Calculated properties

We ran r²SCAN on orthorhombic AlPt4Fe3 (112) in Pmmm and found that its E_vac − E_F is 4.76 eV.
We ran r²SCAN on hexagonal Rh6ErGe4 in P-6m2 (remark: 4f moments left out) and found that its net magnetic moment μ is 0.00 μB per atom.
When hexagonal Al9Ni2Na in P6/mmm is calculated with r²SCAN, the cell volume per atom is 17.2 Å³ per atom.
When the (201) surface of Er2(CN2)NBr in Cmmm is calculated with r²SCAN+rVV10 (remark: 4f levels left out), the semi-local DFT electron affinity (EA) is 2.54 eV and the semilocal ionization energy is 4.69 eV.